Computed values

| Compound | Symmetry | Theory | Remark | Mean nearest-neighbor separation [Å] | c lattice constant [Å] |
|---|---|---|---|---|---|
| GaNiInF6 | P312 | HSE06 | doubtful: two programs disagree under PBEsol | 2.019 | 6.113 |